H loss from cyclo[CH2CH2CH2CHCH]* to the surface, giving cyclo[CH2CH2CHCHCH]* + H*, on Mo(111) by RPBE//rev-vdW-DF2 (remark: not checked against measurements) => reaction energy with each species adsorbed separately -0.05 eV
Langmuir–Hinshelwood step RuOF4* + AlH2* → RuOF3* + AlH2F* on Ru(0001) by r2SCAN+rVV10//rev-vdW-DF2 (remark: this method puts whole depositions too far uphill) => reaction energy with each species adsorbed separately -2.34 eV
amorphous SiO2 surface with an OH density of 4.1 nm⁻², reaction O-H* + HfI4 → O-HfI3* + HI at a full inhibitor layer of acetic acid (bound by AcOH + OH* → C2H3O2* + H2O; 3.4 per nm²), supercell area of 1.45 nm² by r2SCAN+rVV10 (remark: not checked against measurements; one patch of a glass that a learned potential made; the slab has a lower form) => energy change of reaction from isolated reactants to adsorbed products -1.05 eV, net reaction energy with reactants and products at infinite separation -0.60 eV